DFT results

| Compound | Case | Theory | Remark | Mean Au–Au back-bond ICOHP before modification (intact bonds, lifted surface Au bonded to 4 added Cl) [eV] | ⟨ICOHP⟩ of intact backbonds to Au after modification (lifted surface Au bound to 4 added Cl) [eV] |
|---|---|---|---|---|---|
| Cl/Au(100) with 17.8 Cl atoms nm⁻² adsorbed on the originally clean surface | A = 1.34 nm² per surface cell | r2SCAN+rVV10 | a lower structure may exist; a rebuilt layer, which a real surface needn't reach; from a provisional projection | -0.83 | -0.14 |